DFT results

With GGA-PBEsol, we obtain for the Pt_{Ir} defect in IrLa₂Ca₂ (P2/m) (1 in 6) a substitution energy of -0.57 eV.

With HSE, we obtain for the Ga_{Ta} defect in gamma′-Co₃Ta (1 in 8) (remark: doubtful: it includes the strain energy of another functional's geometry) a substitution energy of 0.85 eV.

With LDA, we obtain for the Zn_{Al} defect (10-fold site) in Al₂Ni (I4/mmm) (1 in 20) (remark: doubtful: it includes the strain energy of another functional's geometry) a substitution energy of 0.88 eV.

Calculations on Ta substituting for Nb in wolframite-type ScNbO4 (P2/c) (1 in 4) with HSE (remark: doubtful: it includes the strain energy of another functional's geometry) yield a substitution energy of -0.72 eV.

Calculations on the I_{S} defect (next to 1 Cd and 3 Mg) in Cd₂MgS₂Te (P3m1) (1 in 18) with r²SCAN yield a substitution energy of 1.55 eV.

With r2SCAN+SOC, we obtain for the Rh_{Cu} defect in cuprite (Cu₂O) (1 in 16) a substitution energy of 1.14 eV.

With vdW-DF-cx, we obtain for the S_{P} defect (4-fold site) in Zn₄RbP₃ (R3̄m) (1 in 12) (remark: doubtful: it includes the strain energy of another functional's geometry) a substitution energy of -1.12 eV.

With PET-OMat-S+D3(BJ) (machine-learned potential), we obtain for the Bi_{Se} defect (site 3 of 4) in Ga₇InSe₄S₄ (Pm) (1 in 8) a substitution energy of 2.12 eV.

Calculations on the Mo_{V} defect (site 3 of 3) in RhV₃Ta₄ (P4/mmm) (1 in 12) with r2SCAN+rVV10 yield a substitution energy of -0.45 eV.

With LDA, we obtain for the Ge_{P} defect in AlPO₄ (Cmcm) (1 in 8) (remark: doubtful: it includes the strain energy of another functional's geometry) a substitution energy of 5.25 eV.

With GGA-PBEsol, we obtain for Al substituting for Si in V3C2Si (P63/mmc) (1 in 8) a substitution energy of 0.01 eV.

With HSE, we obtain for Br substituting for C in Ti2GaC MAX phase (P63/mmc) (1 in 8) (remark: doubtful) a substitution energy of 4.41 eV.